- 2H-WSe2 (P63/mmc) with Re on 4.17% of the W sites (6.7×10²⁰ cm⁻³), bulk layered crystal, periodic array of neutral dopants, at the undoped r2SCAN+rVV10 lattice, site symmetry mm2, no spin-orbit coupling: TASK on r2SCAN+rVV10 geometries (remark: not checked against measurements; another form is close in energy, and other methods may prefer it) shift on doping of the fourth-lowest level into which the conduction band edge splits (minority spin) 0.118 eV, spectral weight of the fourth-lowest level into which the conduction band edge splits (minority spin) 19 %
- Al (Fm-3m, cubic), Al-site S impurity at the edge dislocation (b = 1/2⟨110⟩), b = 1/2⟨110⟩, line direction ⟨112⟩, slip plane (111), defect spacing of 9.8 Å along the line: PBEsol distance between S and its closest neighboring atom at the core 2.39 Å, Löwdin charge on S at the dislocation core -0.13 e, distance of the lowest-energy site from the dislocation core centre 1.5 Å, excess Voronoi cell volume at its preferred segregation site in the solute-free core 7.4 %
- the reaction MoO2Cl2* → MoO2Cl* + Cl* on Si-terminated tetragonal MoSi2(112): optB88-vdW//rev-vdW-DF2 (remark: this method puts whole depositions too far uphill; the surface itself rearranges) ΔE_r (each adsorbed species calculated separately) -0.99 eV
- clean Cu(111), surface Cu atom (bonded to H and 9 Cu, and to Ge of the adsorbate; 0.1 Å above the adsorbate-free surface's top heavy atom) beside reacted GeH4 (split into GeH3 (on Cu) and H (on Cu)), at a coverage of 1.14/nm²: r2SCAN ΔSCF on r2SCAN+rVV10 geometries (remark: its lab check passed, but had no case like this; other products may be lower) Cu 2p3/2 BE (vs. E_F, one-point calibration to experiment) 932.89 eV, Cu 2p3/2 binding energy shift relative to the substrate peak 0.08 eV, initial-state term of ΔE_B(Cu 2p3/2) relative to the substrate line 0.09 eV, Cu 2p3/2 core-level shift from the substrate line (final-state part only) -0.01 eV
- aqueous conversion of [Bi(H2O2)(OH)(H2O)4]²⁺ (distorted pentagonal pyramidal, singlet, ligand bound by 1 OH, protonated at O and coordinated O) to [Bi(HO2)(H2O)5]²⁺ (pentagonal pyramidal, singlet, ligand bound by 1 O, protonated at O), balanced by liquid water; ligand, in any protonation state: peroxide: PBE0-D3(BJ)/SMD//B3LYP-D4 with no outer waters (remark: not checked against measurements) ΔG° at 25 °C 0.5 kJ/mol
- non-crystalline Ga-Zn oxide of metal composition Ga:Zn = 2:1, Ga atom (bonded to 5 O; to 4 O without the defect; 2.83 Å from the defect) at interstitial H (charge -1; as a hydroxyl; nearest metals Zn at 2.4 Å, Zn at 2.5 Å, Zn at 2.6 Å, Zn at 2.8 Å and Ga at 2.8 Å): r2SCAN (remark: not checked against measurements; a learned potential made the glass; metals trap two of the electrons, and in HSE06 such forms are almost never as stable as charge +1; includes a lasting rearrangement of the glass; without the cell's charged background, about 0.2 eV higher per unit of positive charge; with the core hole its sign may differ) initial-state Ga 1s core-level binding energy shift relative to the Ga average in the defect-free film 0.19 eV, Ga 1s BE shift (initial state only, same atom, defective minus pristine) 0.37 eV
- amorphous In-Ga-Zn-O (In:Ga:Zn = 1:1:4), O atom (bonded to 1 Ga and 2 Zn; to 1 Ga and 3 Zn without the defect; 3.00 Å from the defect) at an O vacancy holding one H (charge +1; as H on metal; the missing O was bonded to 1 Ga and 2 Zn; nearest metals Zn at 1.9 Å, Ga at 1.9 Å, Zn at 2.3 Å, Zn at 3.5 Å and In at 3.6 Å): r2SCAN (remark: such values missed their lab check; a learned potential made the glass) ¹⁷O QCC (C_Q) 2.44 MHz, η_Q 0.49
- α-cristobalite SiO2(101) surface with a single-silanol density of 4.9 nm⁻², reaction O-SiMe3* + NH3 → O-H* + SiMe3(NH2) (inhibitor's displacement; following O-H* + SiMe3(NMe2) → O-SiMe3* + HNMe2; the grafted Si is bonded to one O of the surface), 1.63 nm² surface cell: transition-state theory on rev-vdW-DF2//r2SCAN+rVV10 (remark: not checked against measurements; a higher saddle may lie on the way) log10 of the surface reaction rate constant in s⁻¹, starting from the adsorbed state, at 300 °C -3.2, log10 of the surface reaction rate constant in s⁻¹, starting from the adsorbed state, at 400 °C -1.0